With r2SCAN+rVV10, we obtain for SiMe2(NMe2)2 adsorbed on hydroxylated anatase TiO2(001), with 4.7 terminal OH per nm² (coverage 0.78 per nm², intact) (remark: the real surface's reconstruction is left out; at best metastable, as a reacted form is lower in r2SCAN+rVV10) a shortest adsorbate–surface N–Ti distance of 2.39 Å, a largest-magnitude change in Si-N bond length on adsorption (signed) of 0.107 Å, a largest-magnitude change in C-N bond length on adsorption (signed) of 0.042 Å and a largest-magnitude change in Si-C bond length on adsorption (signed) of -0.021 Å. Calculations on NH2 adsorbed on TiN(111) with O occupying all sites of the next N layer (coverage 1.08 per nm², intact) with vdW-DF2 (remark: an idealized termination; a bond of the surface opens) yield a shortest adsorbate–surface N–Ti distance of 1.91 Å.